compound, space group, system, method, remark, result
the second transition state in the aqueous cleavage of the Si-O bond of Si(OH)3-OB(OH)2 (a cluster model of borosilicate glass) by two HF, -, "3 further explicit waters, etchant at 1 mol/L, its parts already together, associative path; at this point: H transfer", B3LYP-D4/C-PCM, -, internuclear distance of the scissile Si–O bond to the leaving group 1.840 Å; imaginary frequency magnitude 528 cm^-1
"hydrogen-occupied oxygen vacancy (one H) in a-Ga-Sn-Zn-O, metal atomic ratio Ga:Sn:Zn = 1:2:4", -, avg. over sites, DD-PBE0 + transition-state theory with r2SCAN prefactors, a learned potential made the glass; not checked against measurements, "log10 of the jump rate in Hz at 100 °C, lowest-barrier H hop between metal neighbours, charge state +1 -7.7; log10 of the jump rate in Hz at 250 °C, lowest-barrier H hop between metal neighbours, charge state +1 -1.7; log10 of the jump rate in Hz at 400 °C, lowest-barrier H hop between metal neighbours, charge state +1 1.6"
the gas-phase addition MoOCl4 + HCOOH → Mo(HCOO)(OH)Cl4, -, -, ωB97M-V//ωB97X-D3(BJ), "not checked against measurements; a species has a lower, rearranged form", 298 K reaction enthalpy 92.1 kJ mol⁻¹; Gibbs free energy of reaction at 100 °C and 1 bar 148.9 kJ mol⁻¹; Gibbs free energy of reaction at 200 °C and 1 bar 164.7 kJ mol⁻¹; Gibbs free energy of reaction at 300 °C and 1 bar 180.4 kJ mol⁻¹; Gibbs free energy of reaction at 400 °C and 1 bar 195.9 kJ mol⁻¹
intermediate in the aqueous cleavage of the Si-H bond of Si-H on the dimer of a nine-atom cage cut from Si(100) and capped with H (a cluster model of silicon) by HF2⁻ with NH4⁺, -, "3 further explicit waters, etchant at 1 mol/L, its parts already together, associative path; at this point: adduct", ωB97M-V/SMD//B3LYP-D4, -, WBI of the Si–H bond to the leaving group 0.91; q_IAO(central Si) 0.32 e; IAO charge q(H) of the leaving atom -0.13 e; Wiberg bond index of the newly formed Si–F bond 0.21
MoP (molybdenum phosphide), P6̄m2, interstitial Nb, RPBE on r2SCAN geometries, not checked against measurements; it pushes an atom of Mo off its site, E_sol(Nb) vs. bulk Nb 6.30 eV
"rock salt-type GaN:Zn,Sn (25% Zn, 25% Sn, relative to all cations)", -, "fully relaxed Ga₂₄Zn₁₂Sn₁₂N₄₈ supercell, one special quasi-random structure", r2SCAN, the same calculation in r2SCAN+rVV10 missed its lab check, ΔE relative to wurtzite 627.4 meV per formula unit
product complex of the gas-phase protolysis Mo(CH2CHCH2)Cp(CO)2 + H2O2 → Mo(OOH)Cp(CO)2 + CH3CHCH2, -, singlet state, PBE0-D3(BJ)//ωB97X-D3(BJ), not checked against measurements, ΔH(298 K) relative to separated reactants -9.0 kJ mol⁻¹
the reaction CH3OH* → CH3* + OH* on Mo(110) precovered with 1.8 CH2CHCHCH2 per nm², -, 1.12 nm² cell, r2SCAN+rVV10//rev-vdW-DF2, not checked against measurements; the layer has a lower arrangement that the search missed, energy of reaction with all species adsorbed separately -2.18 eV
wurtzite AlN, P63mc, "Hf on Al's site next to Zn on Al's site, charge +1, spin 1/2, about Cs symmetry, nucleus: N with 3 Al at 1.90 Å and 1 Zn at 2.19 Å, with the most spin", r2SCAN on HSE06 geometries, in a test radical the isotropic part was over 25% off the all-electron value, ¹⁴N isotropic hyperfine coupling constant 31.3 MHz; ¹⁴N anisotropic hyperfine constant b (A∥ = a + 2b) 25.7 MHz
reaction Ru(PhEt)(chd)* → Ru(cyclo[C(CH2CH2)CHCHCHCHCH])(chd)* + H* on Ru(10-15) precovered with 5.9 CO per nm², -, "1.69 nm² cell, PhEt: ethylbenzene, chd: 1,3-cyclohexadiene", harmonic transition-state theory on optB88-vdW//rev-vdW-DF2, "the same calculation in rev-vdW-DF2 missed its lab check on clean surfaces' barriers; a bond is so stretched that an adsorbate may be little more than its pieces; an adsorbate's ring lies on the surface, and has nearly left its metal; may be too fast, as any rise to the separated fragments isn't counted", "log10(k_1/s⁻¹), forward step, T = 200 °C 4.0; log10(k_1/s⁻¹), forward step, T = 300 °C 5.5; log10(k_1/s⁻¹), forward step, T = 400 °C 6.5"
RuSi (ruthenium silicide), Pm3̄m, Pt on the Ru site, PBEsol on r2SCAN geometries, not checked against measurements; may not be converged with the cell's size, heat of solution of platinum (references: bulk Pt and bulk Ru) 1.25 eV
pseudomorphic Al₀.₂₅Ga₀.₇₅N layer on a GaN(0001) substrate, -, Ga atom (bonded to 3 N at 1.97 to 2.08 Å and 1 Ga at 2.67 Å; 1.8 Å from the defect's centre; 0.9 Å into the GaN from the interface at the Ga face (0001) of GaN) at an N vacancy (charge -1; 1.6 Å into the GaN from the interface at the Ga face (0001) of GaN) in a stack, HSE06, one small model of the interface; the alloy is an ordered stand-in, net charge on Ga from ground-state IAO population analysis 0.54 e
α-Al2O3, R-3c, "Zn on Al's site next to interstitial H, net spin 1 μB at charge +1 and 0 μB at charge 0", DD-r2SCAN, -, ε(+1/0) − E_v 1.58 eV; E_c − ε(+1/0) 8.57 eV
non-polar orthorhombic (Pbcn) HfO2 with La on 6.25% of the cation sites and compensating vacancies on 1.56% of the O sites, -, "clamped to the polar phase's (111) plane at +2% biaxial strain, in its own lowest orientation, one quasi-random Hf30La2O63 cell", r2SCAN+rVV10, -, Bader charge of La (average) 2.16 e; Bader charge of Hf (average) 2.73 e; Bader charge of O (average) -1.37 e
amorphous In-Zn oxide (In:Zn = 1:3), -, "O atom (bonded to 1 In and 3 Zn; 2.96 Å from the defect) at an O vacancy with one H 3.9 Å away (charge -1; as H on metal; the missing O was bonded to 1 In and 3 Zn; the metals nearest to the vacant site are Zn at 1.5 Å, Zn at 1.7 Å, Zn at 1.8 Å, Zn at 2.6 Å and Zn at 2.9 Å)", r2SCAN, "such values missed their lab check; a learned potential made the glass; metals trap two of the electrons, and in HSE06 such forms are almost never as stable as charge +1; the sign means little, as η is near 1", C_Q(¹⁷O) -1.50 MHz; quadrupolar asymmetry parameter η_Q 0.99
cubic Y2O3, Ia-3, "Sc on Y's site, charge +1, spin 1/2, on the Y site with 6 O at a mean 2.28 Å, about C1 symmetry, nucleus: O with 1 Sc at 2.29 Å and 3 Y at 2.34 to 2.64 Å, with the most spin", PBEsol on HSE06 geometries, -, isotropic part of the ¹⁷O hyperfine tensor -17.2 MHz; anisotropic ¹⁷O hyperfine coupling constant b (A∥ = a + 2b) -67.5 MHz; C_Q(¹⁷O) -8.10 MHz; Voronoi spin population of the atom 0.472 electrons
dissociation of adsorbed CH₃CH₂I to adsorbed CH₂CH₂I and H on Rh(111) with 1.9 preadsorbed acetylacetonate ligands per nm², -, "1.57 nm² cell, acac: acetylacetonate", harmonic transition-state theory on r2SCAN+rVV10//rev-vdW-DF2, the same calculation in rev-vdW-DF2 missed its lab check on clean surfaces' barriers; an adsorbed state may be short-lived; the slab's lower magnetic state isn't used, "log10 k_b (s⁻¹ per site, unit coverages) at 300 °C 6.4"
reactant complex of Sn(N(CH₃)₂)4 + CH₃ → Sn(CH₃NCH₂)(N(CH₃)₂)3 + CH₄ (gas-phase abstraction), -, multiplicity = 2, ωB97X-D3(BJ), -, C–H distance (bond broken in the reaction) 1.10 Å; MBO of the C–H bond that breaks in the reaction 0.95; separation of the carbon and hydrogen atoms between which the reaction forms a bond 3.02 Å; C-H MBO (bond formed on reaction) 0.00
Ni₂Si (nickel silicide), Pnma, "Na solute, chemical potentials bounded by the elemental phases or spontaneous vacancy formation, competing compounds not considered", PBEsol on r2SCAN geometries, "not checked against measurements; the whole cell distorts, so it may depend on the cell's size; this route is in doubt", "activation energy for interstitial diffusion at equilibrium under Ni-rich conditions, referenced to the most stable site 5.41 eV; activation energy for interstitial diffusion at equilibrium under Si-rich conditions, referenced to the most stable site 4.96 eV"
α-cristobalite SiO2(101) with 4.9 single silanols per nm², -, "band of the umbrella of CH3 bonded to C (mixed with the bend of CH bonded to two C and Ru; C-C stretch of CH bonded to two C and Ru; 2 modes per cell) at the reacting site before the step O-Ru(EtCp)* + N2H4 → O-Ru(NHNH2)* + EtCpH (earlier: Ru(EtCp)(dmpd) binds at O-H and loses dmpd as Hdmpd; dmpd = 2,4-dimethylpentadienyl), 1.6 nm² cell", PBEsol, such values missed their lab check in r2SCAN+rVV10; another conformer than in r2SCAN+rVV10, harmonic vibrational frequency (intensity-weighted average) 1355 cm^-1
pristine (100) face of TiN, -, "ordered monolayer of the amine C10H6F17N (R-NH2 → RNH2*, R = 1H,1H,2H,2H-perfluorodecyl), 2-molecule cell, 3.74 molecules/nm²", r2SCAN+rVV10 on rev-vdW-DF2 geometries, not checked against measurements, "average reaction energy per adsorbate (uncoated surface and gas as reference, negative = favourable) -1.78 eV; bare-substrate work function 2.78 eV"
BiSbTe₃, P2/m, "Nb on the Sb site, chemically ordered alloy", r2SCAN+rVV10, -, "minimum Nb–Te interatomic distance in charge state +2 2.78 Å; off-center distance of the Nb dopant, charge state +2 0.09 Å; minimum Nb–Te interatomic distance in charge state +1 2.84 Å; off-center distance of the Nb dopant, charge state +1 0.10 Å; minimum Nb–Te interatomic distance in charge state 0 2.86 Å; off-center distance of the Nb dopant, charge state 0 0.09 Å"
reaction AlH(CH3)2* → Al(CH3)2* + H* on Al-terminated θ-CuAl2(001) precovered with 2.2 Me-amd per nm², -, "1.83 nm² cell, Me-amd: N,N'-dimethylacetamidinate", optB88-vdW//rev-vdW-DF2, this method puts whole depositions too far uphill; the layer has a lower arrangement that the search missed, energy of reaction with all species adsorbed separately 0.41 eV
zinc-blende SiC, -, "defect pair of Al on the Si site and B on the C site, 3C polytype, charge -1, spin 1/2, about C3v symmetry, nucleus: C with 3 Si at 1.85 to 1.86 Å and 1 Al at 1.96 Å, 3.29 Å from the atom with the most spin, mean of 3 alike", DD-PBE0 on HSE06 geometries, -, carbon-13 contact hyperfine coupling 11.1 MHz; b(¹³C) (where A∥ = a + 2b) 4.08 MHz; Voronoi spin population of the atom 0.037 electrons
wurtzite ZnO, P6₃mc, "defect pair of Cu on the Zn site and a missing O atom, net magnetization 1 μB (q = +2), 0 μB (q = +1)", HSE06 + one-dimensional multiphonon theory, "from an extrapolated curve; such values missed their lab check badly, and real capture can be far faster", "direct multiphonon-emission cross section for valence-band hole capture at 300 K, q = +1 1.8e-20 cm²; direct multiphonon-emission cross section for valence-band hole capture at 150 K, q = +1 6.4e-22 cm²; direct multiphonon-emission cross section for valence-band hole capture at 450 K, q = +1 1.2e-19 cm²; direct multiphonon hole capture coefficient at 300 K for the defect in charge state +1 1.6e-13 cm³/s; thermal activation energy of σ_p near 300 K, hole capture by the defect in charge state +1 0.12 eV"
single V atom adsorbed on Al(100), -, -, r2SCAN+rVV10, -, "shortest adatom–Al bond length at the global-minimum site 2.65 Å; height h at the preferred adsorption site, above the top atom of the clean surface 1.64 Å; absolute Hirshfeld spin moment of the adatom at its most stable site 3.25 μ_B"
HBr adsorbed on bare ZrN(100), -, "coverage 0.73 per nm², reacted: split into Br (on Zr) and H (on Zr), 1 Br-H bond opened", vdW-DF2, -, shortest Br-Zr bond length between adsorbate and surface 2.70 Å
step with initial state cyclo[CCCHCH(O)CH]* and final state CHCCCHCHO* on Ir (100), -, -, RPBE//rev-vdW-DF2, not checked against measurements, energy of reaction with all species adsorbed separately -0.45 eV
InAs (indium arsenide), F4̄3m, "under (110)[001] shear, all other stress components relaxed", r2SCAN, -, normal strain ε_n across the shear plane at γ = 21% 0.8 %; normal strain ε_n across the shear plane at γ = 24.5% 1.5 %; normal strain ε_n across the shear plane at γ = 26.2% 2.5 %; normal strain ε_n across the shear plane at γ = 27.1% 3.1 %; normal strain ε_n across the shear plane at γ = 28% 3.9 %
self-trapped holes (a peroxide at charge +2) in amorphous InGaZnO4 (cooled at 3 K/ps), -, "on atoms within a few Å of an O site at the top of the valence band, originally bonded to Ga at 1.86 Å, Zn at 2.01 Å, Ga at 2.08 Å, Zn at 2.16 Å", HISS, "a learned potential made the glass; not checked against measurements, and a related check on crystals missed; one site in one model", E_c − ε(+2/0) 1.98 eV; ε(+2/0) − E_v 1.50 eV
surface-fluorinated monoclinic ZrO₂(1̄11) (F coverage: 18.0 atoms/nm²), -, "reaction Zr(CF3COO)* + 3 F* → Zr vacancy + ZrF3(CF3COO)(g) at a top Zr atom (originally bonded to 6 F; already out on the surface, 6.4 Å from its lattice site), with surface reconstruction, 1.33 nm² surface cell", r2SCAN+rVV10, "not checked against measurements; a state may be metastable; the surface has many rebuilt forms, and lower ones may exist; the surface is metastable, as it has a lower form", desorption energy (E_des) of the etch product 3.12 eV
the reaction CH3OH* → CH3* + OH* on Si-terminated Mo5Si3(110), -, -, harmonic transition-state theory on optB88-vdW//rev-vdW-DF2, the same calculation in rev-vdW-DF2 missed its lab check on barriers; a structure isn't fully relaxed, "log10(k_1/s⁻¹), forward step, T = 200 °C 5.7; log10(k_1/s⁻¹), forward step, T = 300 °C 7.1; log10(k_1/s⁻¹), forward step, T = 400 °C 8.2; log10 k_b (s⁻¹ per site, unit coverages) at 300 °C -5.7; log10 γ at 300 °C, γ = reaction probability per gas-surface collision -4.2"